Simulation summary

| Crystal | Symmetry | System | measured | Method | Result |
|---|---|---|---|---|---|
| Dy2InGe2 | P4/mbm | - | - | r2SCAN meta-GGA | lowest energy change on exchanging the positions of two dissimilar atoms 1.01 eV |
| ScHf3N4 | Pm-3m | - | - | r2SCAN meta-GGA | B_0 268 GPa |
| NaCl-type HgPo | - | - | density = 11.1 g/cm³ (halite type) | r2SCAN+rVV10 | D_calc 11.41 g cm⁻³; energy above the convex hull of competing phases 56 meV/atom; E_coh 1.58 eV per atom; total density of states (TDOS) at E_F 0.60 per eV per atom |
| ZrPd2Cu | Pmmn | - | - | r2SCAN meta-GGA | calculated energy gap 0.00 eV |
| HfCuGa | P6_3/mmc | - | - | r2SCAN meta-GGA | atomic volume 15.9 A^3/atom |
| wurtzite CdSe | P63mc | interstitial Ni | - | the study of a defect (r2SCAN, against HSE06's band edges) | formation energy of the defect with the Fermi level at mid-gap, under growth conditions that favour it 1.19 eV; formation energy of the interstitial with the Fermi level at midgap, referenced to the pure element 1.19 eV |
| Hf4NiGa(2 0 1) slab | P4/mcc | no spin | - | DFT (PBEsol) | WF 3.87 eV |
| YCuOSe | P4/nmm | - | - | r2SCAN meta-GGA | G 39 GPa; Young's modulus E 103 GPa |
| CaIn2Se4(0001) slab | R-3m | - | - | r2SCAN+rVV10 | surface energy σ 0.13 J m-2 |
| 2H-WSe2 | P63/mmc | start: r²SCAN | band gap = 1.2 eV (indirect) | GW (G0W0@r2SCAN) | calculated energy gap 1.47 eV |
| Sc3AlO6 | Ia-3 | - | - | G0W0@r2SCAN | quasi-particle gap from single-shot GW 5.62 eV |
| Fe5Co4Ge | C2/m | - | - | r2SCAN meta-GGA | formation energy from the elements -0.18 eV per atom |
| Gd4N2Se3 | C2/m | - | - | r2SCAN meta-GGA | atomic volume 23.6 A^3/atom |
| BaMg15Cd8Te8Se16 | P1 | - | - | HSEsol | atomic volume 29.0 A^3/atom |
| ZrTa3C4 | I4/mmm | - | - | r2SCAN meta-GGA | formation energy from the elements -0.77 eV per atom |
| Al2SbP | I-42d | - | - | HSE06 hybrid DFT | calculated E_g (direct) 1.80 eV; calculated electronic band gap E_g with SOC included 1.71 eV; D_calc 3.50 g cm⁻³; energy above the convex hull of competing phases 39 meV/atom |